DFT results

Task: estimate the r2SCAN-L result for Zr_Ta in rhombohedral Ba2BiTaO6 (1 in every 4 substituted) (remark: doubtful).
Answer: M_tot per cell 0.408 Bohr magnetons and maximum site-projected spin moment 0.025 Bohr magnetons

Task: estimate the PBEsol+SOC result for a vanadium substitutional on Ni in 2H-barium nickelate (P6_3/mmc) (1 in every 6 substituted).
Answer: M_tot per cell 1 Bohr magnetons, maximum site-projected spin moment 0.242 Bohr magnetons and magnitude of the largest atomic orbital magnetic moment 0.039 Bohr magnetons

Q: What does PBEsol give for a neutral Mg vacancy (next to 4 S) in Mg3Cd3S5Te (Cm) (36-atom cell) (remark: doubtful: the moment doesn't fit the electron count, so bands are partly filled on this k-mesh)?
A: The M_tot per cell is 0.999 Bohr magnetons and the maximum site-projected spin moment is 0.242 Bohr magnetons.

Task: estimate the optB88-vdW result for Ag_In (site 2 of 2) in monoclinic indium vanadate (C2/m) (1 in every 4 substituted).
Answer: M_tot per cell 2 Bohr magnetons and maximum site-projected spin moment 0.680 Bohr magnetons

Task: estimate the r2SCAN+rVV10 result for S substituting for Cl in NbSe2ICl (P-1) (1 in 6).
Answer: M_tot per cell 1 Bohr magnetons and maximum site-projected spin moment 0.522 Bohr magnetons

Task: estimate the r²SCAN result for V_Ge (q = 0) (site 1 of 2) in tetragonal Ge2Si5 (I-4m2) (70 atoms per supercell).
Answer: M_tot per cell 0.000 Bohr magnetons and maximum site-projected spin moment 0.000 Bohr magnetons

Task: estimate the BLYP result for Au_Mg (next to 2 S and 4 Se) in tetragonal ordered MgS0.8Se0.2 (I4/mmm) (1 in every 25 substituted) (remark: doubtful: the moment doesn't fit the electron count, so bands are partly filled on this k-mesh).
Answer: M_tot per cell 0.778 Bohr magnetons and maximum site-projected spin moment 0.203 Bohr magnetons

Task: estimate the vdW-DF-cx result for a neutral Ge vacancy in Mg2GeO4 (Fddd) (28-atom cell).
Answer: M_tot per cell 4 Bohr magnetons and maximum site-projected spin moment 0.901 Bohr magnetons

Q: What does WC give for Te_Cl (2-fold site) in monoclinic NbCl3I (C2/m) (1 in every 18 substituted)?
A: The M_tot per cell is 1 Bohr magnetons and the maximum site-projected spin moment is 0.414 Bohr magnetons.

Task: estimate the PBEsol result for Au_Pd in monoclinic strontium palladium fluoride (SrPdF5) (C2/c) (16.7% Au-doped) (remark: doubtful: a missing or small moment may come from starting with too little spin, or none).
Answer: M_tot per cell 1 Bohr magnetons and maximum site-projected spin moment 0.598 Bohr magnetons

Q: What does LDA give for Ag_Mg in rhombohedral scandium gallium magnesium oxide (ScGaMgO4) (R3m) (1 in every 4 substituted)?
A: The M_tot per cell is 0.975 Bohr magnetons and the maximum site-projected spin moment is 0.389 Bohr magnetons.

Task: estimate the GAM result for a vanadium substitutional on Ti in tetragonal PTO (1 in every 8 substituted) (remark: doubtful: it relaxed to a cell whose proportions differ from the given one's by over 8%).
Answer: M_tot per cell 1 Bohr magnetons and maximum site-projected spin moment 1.035 Bohr magnetons

Q: What does PBEsol give for Ga_Al (next to 9 Al and 3 Ni) in trigonal nickel monoaluminide (P-3m1) (1 in every 27 substituted) (remark: doubtful: the cells may be in different spin or electronic states, so their differences needn't come from the stated change)?
A: The M_tot per cell is 6.241 Bohr magnetons.

Q: What does MS-PBEl give for Hf_Cu in 3R-ScCuO2 (1 in every 7 substituted)?
A: The M_tot per cell is 0.999 Bohr magnetons and the maximum site-projected spin moment is 0.373 Bohr magnetons.

Q: What does PBEsol give for Fe_Mn in tetragonal barium strontium manganese oxide (BaSrMnO4) (I4mm) (1 in every 4 substituted)?
A: The M_tot per cell is 0.991 Bohr magnetons and the maximum site-projected spin moment is 2.917 Bohr magnetons.

Task: estimate the r²SCAN result for Bi_Se in tetragonal Sr2Mn2OSe2F2 (I4/mmm) (1 in every 8 substituted) (remark: doubtful).
Answer: M_tot per cell 0.111 Bohr magnetons and maximum site-projected spin moment 4.109 Bohr magnetons

Task: estimate the PBEsol result for Na_Mg in cubic magnesium nitride (1 in every 24 substituted).
Answer: M_tot per cell 1 Bohr magnetons and maximum site-projected spin moment 0.190 Bohr magnetons

Q: What does r²SCAN give for Al_Co in hcp cobalt (P6_3/mmc) (1 in every 36 substituted) (remark: doubtful)?
A: The M_tot per cell is 60.15 Bohr magnetons.

Q: What does rVV10 give for P substituting for C (site 2 of 2) in Si8C7Ge (F-43m) (1 in 28) (remark: doubtful)?
A: The M_tot per cell is 0.001 Bohr magnetons and the maximum site-projected spin moment is 0.000 Bohr magnetons.

Q: What does r²SCAN give for Ba_La in hexagonal lanthanum indate (P6_3/mmc) (1 in every 6 substituted)?
A: The M_tot per cell is 1 Bohr magnetons and the maximum site-projected spin moment is 0.076 Bohr magnetons.

Q: What does r²SCAN give for a neutral Ge-on-Sr antisite in Sr2MnGe2O7 (P-421m) (48-atom cell)?
A: The M_tot per cell is 20 Bohr magnetons and the maximum site-projected spin moment is 4.168 Bohr magnetons.

Task: estimate the HSE06 result for a neutral Cu-on-Se antisite (next to 1 Cu and 3 Ti) in CuTi4InSe8 (I-4m2) (28-atom cell).
Answer: M_tot per cell 7 Bohr magnetons and maximum site-projected spin moment 0.929 Bohr magnetons

Task: estimate the r2SCAN+D3(BJ)-ATM result for N substituting for O (next to 1 Zr) in SrLa2ZrO6 (R3) (4.17% N).
Answer: M_tot per cell 1 Bohr magnetons and maximum site-projected spin moment 0.715 Bohr magnetons

Q: What does r²SCAN give for V_K (q = 0) in monoclinic KTO (C2/m) (30 atoms per supercell)?
A: The M_tot per cell is 1 Bohr magnetons and the maximum site-projected spin moment is 0.474 Bohr magnetons.